First-principles data

* a Si vacancy near the interface of pseudomorphic Si0.5Ge0.5 on Si(001), 2.0 Å into the Si from interface 1, at a site bonded to 4 Si: HSE06 (remark: one site in one model; one charge is only metastable; a nearby site is lower; a lower state of another sort isn't counted; this method missed its lab check) vertical level above valence band of Si0.5Ge0.5 (charge +1 to 0) -0.14 eV, relaxation energy after the vertical transition (charge +1 to 0) 0.15 eV, mass-weighted displacement ΔQ between the charge states (+1/0) 4.9 amu^½ Å